Simulation summary

| Compound | System | Method | Remark | Shortest bond length O-Hf [Å] | Longest bond length O-Hf [Å] | Bond length O-Ga (to the adsorbate) [Å] |
|---|---|---|---|---|---|---|
| hydroxylated monoclinic HfO₂ (1̄11) facet with 2.3 terminal OH and 2.3 μ-OH groups per nm² | surface O atom (bonded to 2 Hf, and to Ga of the adsorbate; 0.7 Å below the adsorbate-free surface's top heavy atom) beside the adsorbed product of the step O-GaEt2* + H2O → O-GaEt(OH)* + C2H6 (earlier: GaEt3 binds at O-H and loses Et as C2H6), coverage 0.76 per nm² | r2SCAN+rVV10 | the product may have lower forms | 2.01 | 2.15 | 1.83 |